Calculated properties

When Cs4LiI5 [R-3m] is calculated with PBEsol, the softest optical mode frequency at q = 0 (negative if unstable) is -95.31 cm⁻¹, the direction-averaged optical dielectric constant is 3.119, the long-wavelength index of refraction (isotropic average) is 1.766 and the Δn (n_e − n_o) is 0.020. We ran PET-MAD-S 1.6 (machine-learned potential) on Zr3WIn2C2 [P3m1] and found that its softest optical mode frequency at q = 0 (negative if unstable) is 56.41 cm⁻¹. When WP4 [C2/c, No. 15] is calculated with PBEsol, the softest optical mode frequency at q = 0 (negative if unstable) is 122.4 cm⁻¹. We ran PET-OMAD-S (machine-learned potential) on Sr2MgAlIn2 [Cm, No. 8] (+2.25% uniaxial strain along [010], other dimensions held) and found that its softest optical mode frequency at q = 0 (negative if unstable) is 69.04 cm⁻¹.